Calculated properties

- KLiMgO2 (C2/m): r²SCAN cell volume per atom 13 Å³/atom
- SnSi3 (Imm2): vdW-DF3-opt1 calculated energy band gap 0.2 eV
- MgCdS2 (R3m), at 3 GPa: r²SCAN volume change -4.401 %
- ordered MoSe0.25Te1.75 (Cm): r2SCAN+rVV10 ΔEf -0.4 eV atom⁻¹